When YB3O6 (yttrium metaborate) in C2/c is calculated with r2SCAN+rVV10, the lowest optical vibration is 108 cm⁻¹, the highest vibration at Γ, with the longitudinal shift is 1595 cm⁻¹, the total width of the hyperbolic ranges is 783 cm⁻¹ and the lowest polar vibration is 166 cm⁻¹.
We ran PBEsol against the same mixture on Li5Mg3Pd5Ge5 in R3m (compare: mixture) and found that its energy in PBEsol above the mixture of its competing phases is 39 meV per atom.
When Ba2AgSb in Fm-3m is calculated with r2SCAN+rVV10, the net magnetic moment is 0.00 μB/atom.
We ran r²SCAN on zircon-type scandium arsenate and found that its theoretical Kane energy of the transition across the least direct gap is 0.00 eV.